r2SCAN+rVV10 run on a-HfO2 (6.7 OH/nm²), H2O adsorbed on a full inhibitor layer of butanoic acid (bound by nPrCOOH + OH* → C4H7O2* + H2O; 5.0 per nm²), 1.19 nm² cell (remark: one patch of a glass that a learned potential made) finished: shortest adsorbate–surface O–Hf distance (O of the adsorbate, Hf of the surface) = 2.37 angstrom, shortest adsorbate–surface H–O distance (H of the adsorbate, O of the surface) = 1.83 angstrom, total Bader charge of the adsorbed molecule = 0.01 e